crystal	symmetry	case	functional	remark	result	experiment
Mg-Sc-Pt compound MgSc₃Pt₂	P4/mmm	-	SevenNet-0 (machine-learned potential)	doubtful: it relaxed to a cell whose proportions differ from the given one's by over 8%	shear modulus (Hill average) 16.70 GPa; Young's modulus (Hill average) 46.56 GPa; elastic constant C11 92.14 GPa; elastic constant C12 66.14 GPa; elastic constant C13 66.36 GPa; elastic constant C33 78.32 GPa	-
Cs3NaNb4O12	Im-3m	-	HSE06	-	mean electron effective mass 0.41 m_e	-
Ra4SrTe5	R-3m	-	PBEsol	-	hole mass (harmonic mean over directions) 0.365 m_e	-
Ru₃Ge (ruthenium germanide)	Pm3̄m	-	MS-B86bl	doubtful	volume 13.8 Å³/atom	-
Ge₃Si₂C	Cm	(001) biaxial strain, ε = +1%	r2SCAN	-	density of states within about 0.2 eV of the Fermi level 0.059 states/eV per atom; energy relative to the unstrained cell 2.255 meV/atom; mean in-plane stress, positive in tension 2.120 GPa	-
HfZr2Mn3	P-3m1	spins ferromagnetic	LDA	-	net magnetic moment 0.42 μB/atom	-
Mg₅Hg₃S₇Se	P3m1	-	PBEsol	-	mean electron effective mass 0.13 m_e	-
SiSn	I-4	+0.8% biaxial strain in the (001) plane	evGW@r2SCAN	-	calculated band gap 0.95 eV	-
Ru-Al compound Ru₉Al	P6̄m2	(112̄0) biaxial strain, ε = -1%	r2SCAN	-	lattice constant a 2.708 Å; lattice constant c 20.92 Å; density 11.61 g/cm³; mean distance to the nearest neighbour 2.608 Å; shortest distance from Al to its first shell of neighbours 2.587 Å; longest distance from Al to its first shell of neighbours 2.743 Å	-
LaCsSTe	R3m	(0001) biaxial strain, ε = -3.6%	r2SCAN	-	volume 36.1 Å³/atom	-
ScCsSSe	R3m	-	HSE06	-	formation energy -1.82 eV/atom	-
yttrium scandate	Pnma	under uniaxial strain of +0.5% in the [100] direction	DD-PBE0	-	calculated band gap 6.60 eV	YScO3 (phase not stated): band gap 5.8 eV (film, co-sputtered on Ge)
C₁₈H₁₀S₄	P1̄	under 4 GPa pressure	HSE06+D3	-	calculated smallest direct gap 1.422 eV	-
GeSc₂S₄	C2/m	lattice fixed to that of GeIn₂S₄	PBEsol	-	hole mass (harmonic mean over directions) 0.737 m_e	-
AlIn₅As₄Sb₂	P3m1	-	SG4	-	volume 29.2 Å³/atom	-
Ti-Mn-Mo-Ni compound Ti₄MnMoNi₂	P4/mmm	-	HSE06	-	lowest optical phonon at the zone centre (negative if imaginary) 114.6 cm⁻¹	-